{"compound": "rhombohedral AlScIn₂O₆", "space_group": "R3", "method": "GGA-PBEsol", "effective mass of electrons [m0]": 0.32}
{"compound": "rhombohedral ordered AlAs₀.₅Sb₀.₅", "space_group": "R3m", "method": "PBE+D3", "effective mass of electrons [m0]": 0.08}
{"compound": "monoclinic CaH₄CdO₄", "space_group": "P2/m", "method": "revPBE+D3(BJ)", "effective mass of electrons [m0]": 0.42}
{"compound": "YSc2InGa2N6", "space_group": "Cm", "method": "r²SCAN", "effective mass of electrons [m0]": 0.47}
{"compound": "trigonal ordered GaTe₀.₅Se₀.₅", "space_group": "P3m1", "method": "PBE+D3(BJ)", "effective mass of electrons [m0]": 0.09}
{"compound": "Ga4Te5S", "space_group": "P1", "method": "GGA-PBE", "effective mass of electrons [m0]": 0.17}
{"compound": "SnSiGeO6", "space_group": "P1", "method": "GGA-PBE", "effective mass of electrons [m0]": 0.50}
{"compound": "rhombohedral InScO₃", "space_group": "R3c", "method": "revPBE", "effective mass of electrons [m0]": 0.40}